Crystal; Symmetry; System; Theory; Remark; Result
Ta2Mo4CN5; P3m1; -; DFT-LDA; -; DOS near EF (about ±0.4 eV) 0.384 states/eV per atom
hexagonal Al9CdMnMo; P-6m2, #187; -; DFT (PBE); -; "DOS near EF (about ±0.4 eV) 0.488 states/eV per atom; spin polarization P close to the Fermi level -12.77 %; largest atomic spin magnetic moment 1.252 μB"
hexagonal Al3Zr10Sb3; P-62m, #189; -1.2% biaxial strain parallel to (0001); DFT (PBE); -; "DOS near EF (about ±0.4 eV) 0.652 states/eV per atom; strain-induced change in total energy 5.428 meV/atom; direction-averaged in-plane stress σip (positive for tension) -3.434 GPa"
monoclinic Ni7IrSi8; Cm, #8; biaxially strained by +3% in the (001) plane, cell otherwise fixed; DFT (PBEsol); -; "DOS near EF (about ±0.4 eV) 0.282 states/eV per atom; direction-averaged in-plane stress σip (positive for tension) 11.56 GPa"
orthorhombic Ti3Zr3Hf2Si8; Pmm2, #25; pressure: 3 GPa; DFT (PBEsol); -; DOS near EF (about ±0.4 eV) 0.515 states/eV per atom
monoclinic TiHf3Se8; C2/m, #12; +1.5% shear deformation between [100] and [010]; PBE+D3(BJ); -; "DOS near EF (about ±0.4 eV) 0.183 states/eV per atom; strain-induced change in total energy 0.223 meV/atom; shearing stress (τ) 0.232 GPa"
rhombohedral Re3WS4Te4; R3m, #160; -; DFT (PBE); doubtful; DOS near EF (about ±0.4 eV) 0.257 states/eV per atom
cubic copper peroxide (CuO2); Fd-3m, #227; pressure: 8 GPa; DFT (r2SCAN); -; "DOS near EF (about ±0.4 eV) 0.616 states/eV per atom; spin polarization P close to the Fermi level 86.04 %; largest atomic spin magnetic moment 0.423 μB"
RuCo2NiSi8; Cm; at 12 GPa; optB88-vdW; -; DOS near EF (about ±0.4 eV) 0.336 states/eV per atom
TaNbS4; P-3m1; -; PBE+D3(BJ); -; DOS near EF (about ±0.4 eV) 0.467 states/eV per atom
trigonal PbSnAg5O6; P312, #149; uniaxial [11-20] strain of -2.25%; DFT-LDA; -; DOS near EF (about ±0.4 eV) 0.124 states/eV per atom
monoclinic Pt3SnSSe7; Pm, #6; -; PBE+D3(BJ); -; DOS near EF (about ±0.4 eV) 0.204 states/eV per atom
tetragonal Ni7Co2Fe3; P-4m2, #115; +2.4% biaxial strain parallel to (001); PW91; -; "DOS near EF (about ±0.4 eV) 0.740 states/eV per atom; spin polarization P close to the Fermi level -54.52 %; largest atomic spin magnetic moment 2.883 μB"
rhombohedral ZnCuO2; R3m, #160; -; DFT (PBE); -; "DOS near EF (about ±0.4 eV) 0.662 states/eV per atom; energy relative to the ordered P-4m2 structure -17.35 meV/atom"
hexagonal GeC11; P-6m2, #187; -; r2SCAN+rVV10; -; DOS near EF (about ±0.4 eV) 0.037 states/eV per atom
trigonal MoNbSe3Te; P3m1, #156; -; rev-vdW-DF2; doubtful; "DOS near EF (about ±0.4 eV) 0.450 states/eV per atom; spin polarization P close to the Fermi level -2.46 %; largest atomic spin magnetic moment 0.158 μB"